First-principles data

| Compound | Space group | Case | Theory | Density [g/cm³] | Cohesive energy [eV/atom] | States at Fermi level [per eV per atom] |
|---|---|---|---|---|---|---|
| La3Pd3Zn3H2 | P-62m | without spin polarization | r²SCAN | 7.56 | 3.63 | 0.64 |